Calculated properties

| Formula | Case | Functional | Remark | Result |
|---|---|---|---|---|
| regular Si-Si bond near the Si(001)/SiO2 interface (nitrided SiO2) | 1.2 Å into the Si from interface 1, total charge 0, reaction: Si-Si + H2 → Si-H + H-Si | HISS | one path at one site in one model; not checked against measurements | forward reaction barrier 2.38 eV; activation energy for the reverse reaction, E_a,r 1.47 eV; energy change of the reaction (products minus reactants) 0.91 eV |
| normal O site near the interface of an amorphous SiO2 film on amorphous InGaZnO4 | 3.3 Å into the amorphous InGaZnO4 from interface 1, total charge +1, reaction: O-H → H on another O, sought towards the channel's middle | HSE06 | one path at one site in one model; may include a change elsewhere in the stack; not checked against measurements | forward reaction barrier 0.34 eV |
| Si dangling bond (back-bonded to two Ge and one O) near the HfO2/SiO2/Si0.75Ge0.25(001) interface with Si0.75Ge0.25 strained to Si | 0.4 Å into the Si0.75Ge0.25 from interface 4, the lower (001) face of Si0.75Ge0.25 against SiO2, total charge 0, reaction: among the atoms of Si• + H2S, a step that breaks Hf-S and forms Si-S and Hf-H | r2SCAN | one path at one site in one model; a more direct path may be much lower; not checked against measurements | forward reaction barrier 0.60 eV; activation energy for the reverse reaction, E_a,r 0.18 eV |
| regular Al-O bond near the a-Al2O3/a-InGaZn4O7 interface | 2.9 Å into the amorphous Al2O3 from interface 1, total charge 0, reaction: Al-O + H2 → Al-H + H-O | r2SCAN | one path at one site in one model; the reactants have a lower arrangement; not checked against measurements | forward reaction barrier 0.12 eV; energy change of the reaction (products minus reactants) -0.01 eV |
| a Si dangling bond (backed by two Si and one O) near the interface of HfO2/SiO2 on Si(001) | 0.6 Å into the Si from interface 1, the upper (001) face of Si against SiO2, total charge 0, reaction: Si• + H2O → Si-OH + H | HSE06 | one path at one site in one model; the molecule starts bonded to another atom; the released atom ends up bonded, not free; an end point may not be fully relaxed; not checked against measurements | forward reaction barrier 2.09 eV |
| Si4O5N2/Si(001) | Si dangling bond (backed by three Si, a model of the Pb1 centre) near the interface, 1.0 Å into the Si from interface 2, total charge 0, reaction: Si-H + H′2 → Si-H′ + HH′ | r2SCAN | one path at one site in one model; an end point may not be fully relaxed; the same calculation in HSE06 missed its lab check | forward reaction barrier 3.23 eV; activation energy for the reverse reaction, E_a,r 3.23 eV; energy change of the reaction (products minus reactants) 0.00 eV |
| Ge dangling bond back-bonded to three Ge atoms near the GeO2/Ge(001) interface | 1.5 Å into the Ge from interface 2, total charge +1, reaction: Ge-H + H on an anion → bare Ge + H2 | HISS | one path at one site in one model; the reactants have a lower arrangement; not checked against measurements | forward reaction barrier 1.60 eV |
| regular Al-O bond near the a-ZrO2/a-Al2O3 interface | 1.0 Å into the amorphous Al2O3 from interface 1, total charge 0, reaction: Al-O + H2 → Al-H + H-O | RPBE | one path at one site in one model; not checked against measurements | forward reaction barrier 0.48 eV; activation energy for the reverse reaction, E_a,r 0.31 eV; energy change of the reaction (products minus reactants) 0.17 eV |
| Si dangling bond with two Si and one O back bonds near the Si(001)/Al2O3 interface | 0.6 Å into the Si from interface 1, the upper (001) face of Si against Al2O3, total charge 0, reaction: Si• + H2O → Si-OH + H | r2SCAN | one path at one site in one model; the released atom ends up bonded, not free; an end point may not be fully relaxed; more than one step, with one saddle converged; the path dips below its start; not checked against measurements | forward reaction barrier 0.25 eV |
| oxygen vacancy (V_O) close to the interface between amorphous Al2O3 and amorphous In3GaZn2O8 | 6.7 Å into the amorphous In3GaZn2O8 from interface 2, total charge +1, reaction: H in the O vacancy → the vacancy + H on a nearby anion | r2SCAN | one path at one site in one model; not checked against measurements | forward reaction barrier 0.60 eV |
| an O vacancy near the interface of nitrided SiO2 on the polar faces of 4H-SiC | 0.4 Å into the amorphous SiO2 from interface 1, the Si face, (0001), of 4H-SiC against nitrided SiO2, total charge 0, reaction: Si-Si + H2O → Si-OH + H-Si | r2SCAN+rVV10 | one path at one site in one model; may include a change elsewhere in the stack; an end point may not be fully relaxed; not checked against measurements | forward reaction barrier 0.95 eV; activation energy for the reverse reaction, E_a,r 1.91 eV; energy change of the reaction (products minus reactants) -0.96 eV |
| oxygen vacancy (V_O) close to the interface between amorphous HfO2 and amorphous InGaZnO4 | 6.7 Å into the amorphous InGaZnO4 from interface 2, total charge 0, reaction: the O vacancy + H2 → 2 H on its cations | HSE06 | one path at one site in one model; may include a change elsewhere in the stack; the reactants have a lower arrangement; not checked against measurements | forward reaction barrier 0.78 eV |